Simulation summary

DFT (r2SCAN) gives Zr2Pt2Zn (P4/mbm) an average Bader volume per Zr atom of 13.6 Å^3, an average Bader volume per Pt atom of 24.1 Å^3 and an average Bader volume per Zn atom of 18.0 Å^3.
DFT (r2SCAN) predicts that intermetallic Nb<sub>2</sub>RhIr (P4/mmm) has an average Bader volume per Nb atom of 13.1 Å^3, an average Bader volume per Rh atom of 17.0 Å^3 and an average Bader volume per Ir atom of 19.7 Å^3.